{"compound": "beryllium-doped Hf0.5Zr0.5O2 in the polar Pca2_1 phase, Be on 3.12% of cation sites with compensating V_O on 1.56% of O sites", "system": "in-plane lattice fixed to the polar phase's (111) plane at -2% biaxial strain, most stable orientation of this phase, one Zr16Hf15BeO63 special quasirandom structure", "method": "r2SCAN+rVV10", "effective CN of Be": 3.7, "average length of bonds to Be [angstrom]": 1.691, "effective CN of Hf": 6.7, "average length of bonds to Hf [angstrom]": 2.114, "effective CN of Zr": 6.7, "average length of bonds to Zr [angstrom]": 2.133}